DFT results

TiN (Fm-3m), under a constant hydrostatic pressure of 4 GPa, in shear on (110) along [1-10], other stresses relaxed, stress and strain counted from the hydrostatic state / r2SCAN (remark: past the first instability in r2SCAN) / minimum Ti–N distance at maximum stress among atoms that are neighbors in the unstrained crystal: 1.98 Å / length of the longest original Ti–N bond at the stress maximum: 2.41 Å